Computed values

Within r2SCAN, Al$_3$InP$_3$As [Pmm2, no. 25] is found to have a lowest zone-centre optic mode frequency (negative when imaginary) of 78.80 cm^-1, an ε$_∞$ (isotropic average) of 8.055 and a direction-averaged n(0) of 2.838.

Mg2LaTaO6 [R-3] was studied in PBEsol (remark: doubtful), where its effective mass of electrons equals 1.05 m0.